DFT results

HSE06-D3(BJ)//r²SCAN+rVV10 with a ωB97M-V cluster correction gives the reaction O-H* + SiH2Cl2 → O-SiH2Cl* + HCl (first ligand exchange) on OH- and H-passivated Si(100)-2×1 with one of each per dimer, lined up on opposite sides of the dimer row (1.18 nm² cell) (remark: r2SCAN+rVV10 missed its lab check on barriers) a ΔE‡ relative to the adsorbed reactants of 0.50 eV, an E_TS relative to the separated reactants of -0.07 eV, a reverse barrier from the adsorbed products of 0.64 eV and a largest energy rise from any state to any later state along the reaction coordinate, including product desorption of 0.50 eV.

HSE06-D3(BJ)//r²SCAN+rVV10 with a CCSD(T) cluster correction predicts that the reaction O-H* + SiH2Me2 → O-SiHMe2* + H2 (first ligand exchange) on amorphous SiO2 with 4.1 OH per nm² (1.45 nm² cell) (remark: r2SCAN+rVV10 missed its lab check on barriers; one patch of a glass that a learned potential made) has a ΔE‡ relative to the adsorbed reactants of 1.88 eV, an E_TS relative to the separated reactants of 1.19 eV, a reverse barrier from the adsorbed products of 2.57 eV and a largest energy rise from any state to any later state along the reaction coordinate, including product desorption of 1.88 eV.

HSE06-D3(BJ)//r²SCAN+rVV10 with a ωB97M-V cluster correction predicts that the etch step (*Ge)2(*SiH)Ge(OH) + H2O(g) → (*Ge)(*SiH)Ge(OH)2 + *GeH (H2O breaking the Ge-Ge back bond) on hydrogen-passivated Si₀.₅Ge₀.₅(100)-2×1 surface with a single H bonded to every dimer atom (1.22 nm² cell) (remark: r2SCAN+rVV10 missed its lab check on barriers; one random arrangement of the alloy) has a reaction barrier measured from the adsorbed initial state of 1.80 eV, a barrier height relative to the separated reactants of 1.33 eV and a reverse barrier height of 0.95 eV.

RPBE//r²SCAN+rVV10 gives the reaction Si3H8(g) → Si2H5* + SiH3* (dissociative adsorption) at two bonded surface atoms (bare Ge and bare Ge) on otherwise H-saturated Ge(110) (1.36 nm² cell) (remark: r2SCAN+rVV10 missed its lab check on barriers) an activation energy with respect to the adsorbed reactant of 0.96 eV, a transition state energy with respect to the isolated reactants of 1.28 eV, an activation energy of the reverse reaction of 1.87 eV and an overall barrier height, largest energy difference between any state and a later, higher one of 1.28 eV.

ωB97M-V//r²SCAN+rVV10 predicts that the reaction butanal → C4H8O* (in which the surface's Si-N bond parts) on amorphous Si₃N₄, surface groups: 4.3 NH₂/nm² + 4.3 NH/nm² (1.16 nm² cell) (remark: r2SCAN+rVV10 missed its lab check on barriers; its edge-sharing tetrahedra may be unusually reactive; one patch of a glass that a learned potential made; the slab has a lower form) has an energy barrier with respect to the adsorbed state of 0.89 eV and a TS energy relative to separated reactants of 0.14 eV.

optB88-vdW//r²SCAN+rVV10 predicts that the reaction [C6H5N]H* + Mo(NMe2)4 → [C6H5N]Mo(NMe2)3* + HNMe2 (Mo(NMe2)4 = tetrakis(dimethylamido)molybdenum) at a full inhibitor layer of aniline (bound by aniline → C6H6N* + ½ H2; 2.6 per nm²), less one molecule per cell, on bare Mo(110) surface (1.54 nm² cell) (remark: not checked against measurements; an unconfirmed saddle; its electronic state is in doubt) has an energy barrier with respect to the adsorbed state of 0.35 eV.

rev-vdW-DF2//r²SCAN+rVV10 predicts that the reaction GaMe3 → GaMe2* + Me* (GaMe3 = trimethylgallium) on clean TiN(100) (1.16 nm² cell) (remark: r2SCAN+rVV10 missed its lab check on barriers; the saddle may be that of another motion) has an energy barrier with respect to the adsorbed state of 1.28 eV and a TS energy relative to separated reactants of 0.07 eV.

r²SCAN+rVV10 predicts that the reaction N-H* + HfCp(OMe)3 → N-Hf(OMe)3* + CpH (HfCp(OMe)3 = (cyclopentadienyl)trimethoxohafnium) on AlN(0001) slab in which three of every four top aluminum atoms carry NH₂ and the fourth carries NH₃ (1.00 nm² cell) (remark: this method missed its lab check on barriers; a lower path may exist; the polar slab has an unscreened field) has an energy barrier with respect to the adsorbed state of 1.80 eV and a TS energy relative to separated reactants of 1.00 eV.

rev-vdW-DF2//r²SCAN+rVV10 predicts that the reaction CH3Cl(g) → CH3* + Cl* (dissociative adsorption) at two neighbouring top atoms (bare Si and bare Si) on otherwise H-covered 4H-SiC(0001) (0.98 nm² cell) (remark: r2SCAN+rVV10 missed its lab check on barriers; a spin crossing wasn't calculated) has an activation energy with respect to the adsorbed reactant of 0.19 eV, an activation energy of the reverse reaction of 4.43 eV and an overall barrier height, largest energy difference between any state and a later, higher one of 0.19 eV.

ωB97M-V//r²SCAN+rVV10 predicts that the etch step (*Cl)3(*O)(*OH)HfCl → the surface without it + HfCl4(g) (HfCl4 leaving; once the site has reacted with 4 HCl) on bare m-HfO₂(001) surface (1.06 nm² cell) (remark: not checked against measurements; a lower path may exist; it's only for a move to another site; the saddle may be that of another motion; the surface is metastable, as it has a lower form) has an E_act relative to an intermediate state of 0.56 eV, a reverse barrier from the adsorbed products of 1.50 eV and a maximum energy climb along the path through desorption, from any state to a later one of 2.91 eV.

RPBE//r²SCAN+rVV10 gives the reaction WF6 → WF5* + F* (dissociative adsorption) on bare W(110) (1.13 nm² cell) (remark: r2SCAN+rVV10 missed its lab check on barriers; a barrierless path may exist) an activation energy with respect to the adsorbed reactant of 0.14 eV, a transition state energy with respect to the isolated reactants of -0.24 eV and an activation energy of the reverse reaction of 1.24 eV.

RPBE//r²SCAN+rVV10 predicts that the reaction H2S → SH* + H* (dissociative adsorption) on bare α-Al2O3(0001) (1.37 nm² cell) (remark: r2SCAN+rVV10 missed its lab check on barriers) has an activation energy with respect to the adsorbed reactant of 0.09 eV, a transition state energy with respect to the isolated reactants of -0.41 eV and an activation energy of the reverse reaction of 0.58 eV.